crystal; theory; shortest interatomic distance across the interface [angstrom]; interfacial dipole energy [eV]
Pnma PtGe(011) on Pbam Pb3O4(110); r2SCAN+rVV10; 1.78; 0.90